Simulation summary

| Crystal | System | Method | Remark | Result |
|---|---|---|---|---|
| a-SiO2 with 4.1 F/nm² | ligand transfer F* + SiCl3(CH3) → Cl* + SiFCl2(CH3), which hands Cl to a top Si atom (originally bonded to 3 O and 1 F), lateral cell area of 1.45 nm² | transition-state theory on r²SCAN+rVV10 | this method missed its lab check on barriers; one patch of a glass that a learned potential made; the surface is metastable, as it has a lower form | log10 of the reaction rate per free site (s⁻¹) from the gas at 1 Torr and 150 °C -17.7; log10 of the reaction rate per free site (s⁻¹) from the gas at 1 Torr and 250 °C -14.2; log10 of the reaction rate per free site (s⁻¹) from the gas at 1 Torr and 350 °C -11.8; log10 k (k in s⁻¹) at 150 °C, starting from the adsorbed state -11.5; log10 k (k in s⁻¹) at 250 °C, starting from the adsorbed state -7.1; log10 k (k in s⁻¹) at 350 °C, starting from the adsorbed state -4.1 |
| hydrogen-passivated germanium (111) surface | reaction Ge2H6(g) + H* → GeH3* + GeH4(g) (exchange with a surface group; the molecule's Ge atom gives one of its own H atoms to the leaving group, and takes the surface's) at a surface Ge atom, 1.25 nm² slab cell | transition-state theory on RPBE//r²SCAN+rVV10 | not checked against measurements | log10 of the reaction rate per free site in s⁻¹ from the gas at 1 Torr and 300 °C -11.1; log10 of the reaction rate per free site in s⁻¹ from the gas at 1 Torr and 400 °C -8.9; log10 of the reaction rate per free site in s⁻¹ from the gas at 1 Torr and 500 °C -7.3 |